HSE06 run on V_O near the a-SiO2/a-InGaZnO4 interface, 3.1 Å into the amorphous InGaZnO4 from interface 2, total charge 0, reaction: the O vacancy + H2 → 2 H on its cations (remark: one path at one site in one model; an end point may not be fully relaxed; more than one step, with one saddle converged; the path dips below its start; the reactants have a lower arrangement; not checked against measurements) finished: Ea,fwd = 0.07 eV
HSE06 run on rock salt MgO, Mg-site B adjacent to a vacancy on the O sublattice, global-minimum configuration found for each charge state (remark: not checked against measurements) finished: hydrostatic strain-induced shift in formation energy for charge state q = +3 at ΔV/V = -1.5%, with EF at the valence band maximum = 152 meV, hydrostatic strain-induced shift in formation energy for charge state q = +3 at ΔV/V = +1.5%, with EF at the valence band maximum = -160 meV, formation energy shift for q = +3 at EF = EV under -2% in-plane biaxial strain on (001), energetically preferred orientation = 304 meV, formation energy shift for q = +3 at EF = EV under +2% in-plane biaxial strain on (001), energetically preferred orientation = -376 meV, E_form(ε = -1%) − E_form(ε = 0), uniaxial σ ∥ [110], q = +3, EF = EV, lowest-energy orientation = 122 meV, E_form(ε = +1%) − E_form(ε = 0), uniaxial σ ∥ [110], q = +3, EF = EV, lowest-energy orientation = 10 meV
HSE06 run on beta-SiC, C-site Li (remark: a further charge may be stable) finished: most positive stable charge = 3 e, lowest charge state that is stable = 0.00 e
HSE06 on r²SCAN+rVV10 geometries run on planar-constrained hexagonal h-GaN with 16.7% of the cations replaced by Sc, Ga40Sc8N48 SQS supercell, one configuration, coherent with wurtzite (0001) at -1% biaxial strain (remark: this method missed its lab check) finished: calculated bandgap (counting any defect levels) = 3.4 eV
HSE06-D3//r²SCAN+rVV10 run on atomic H adsorbed on bare zinc-blende ZnS(110), coverage of 0.82 nm⁻² (remark: the same calculation in r2SCAN+rVV10 missed its lab check; a bond of the surface opens) finished: energy of adsorption, negative when adsorption is favorable = -0.57 eV, adsorption energy referenced to half a gas-phase H2 molecule = 1.70 eV
LAK on r²SCAN geometries run on a-InGaZnO4 at a low density of 5.53 g/cm³, Zn atom (neighbours O at 1.98, 2.03, 2.05 and 2.09 Å; H at 1.78 Å; nearest metal Zn at 2.85 Å; 1.78 Å from the defect) at interstitial H (charge 0; as H on metal; nearest metals Zn at 1.8 Å, In at 2.2 Å, In at 3.0 Å, Zn at 3.1 Å and Zn at 3.3 Å) (remark: a learned potential made the glass; the structure isn't a minimum in HSE06; this form is never the stable one in HSE06) finished: integrated s spin density within the atom's PAW sphere = -0.010 electrons, on-site p spin magnetisation within the PAW radius = -0.003 electrons, spin-up minus spin-down d occupation in the atom's PAW sphere = 0.054 electrons
ωB97M(2) with measured sublimation enthalpies and rev-vdW-DF2's formation energy of the solid run on reaction 3 RhCp(CO)2(g) + 4 SiH3N(CH3)2(g) → Rh3Si4(s) + 3 CpH(g) + 4 CH3NCH2(g) + 6 CO(g) + 13/2 H2(g) (remark: the same calculation in ωB97M-V missed its lab check) finished: change in enthalpy on reaction, ΔH, at 298 K = 3.13 eV
r²SCAN on r²SCAN+rVV10 geometries run on clean rutile-SnO2(110) slab, Cl atom (bonded to Sn of the surface) of the adsorbed product of the step MoO2Cl2 → MoO2Cl* + Cl*, surface coverage 0.78 nm⁻² (remark: the product may have lower forms) finished: ground-state q_Bader(Cl) = -0.57 e, Bader charge of Cl with the core hole (hole charge included) = 0.11 e, screening electrons gained by the adsorbate with the core hole (Bader count, which overstates charge transfer) = 0.26